compound & symmetry & case & theory & effective mass of electrons [m0] \\
\hline
GaSc$_{2}$YN$_{4}$ & No. 12 & - & vdW-DF-cx & 0.23 \\
Sn$_{3}$Zr$_{2}$O$_{10}$ & No. 65 & - & DFT-r2SCAN & 0.45 \\
titanium orthosilicate & No. 65 & - & PW91 & 0.84 \\
SnTiSr$_{2}$O$_{6}$ & No. 99 & +1.5% isotropic strain within the (001) plane & RPBE & 2.98 \\